{"compound": "orthorhombic IrLuGe", "space_group": "Pnma", "system": "crystal structure from r2SCAN, cell edges b, a, c in order of increasing length", "method": "r²SCAN", "ballistic conductance per area (across the (001) plane) [×10¹⁵ S/m²]": 0.206, "ballistic conductance per area (across the (100) plane) [×10¹⁵ S/m²]": 0.180, "ballistic conductance per area (across the (010) plane) [×10¹⁵ S/m²]": 0.244, "ballistic conductance per area (across the (110) plane) [×10¹⁵ S/m²]": 0.227, "ballistic conductance per area (across the (101) plane) [×10¹⁵ S/m²]": 0.207, "ballistic conductance per area (across the (011) plane) [×10¹⁵ S/m²]": 0.250}
{"compound": "orthorhombic Ga", "space_group": "Cmcm", "system": "r2SCAN-relaxed structure, a < c < b", "method": "LAK", "remark": "the lattice has imaginary phonons at 295 K in one or more functionals", "ballistic conductance per area (across the (111) plane) [×10¹⁵ S/m²]": 1.05}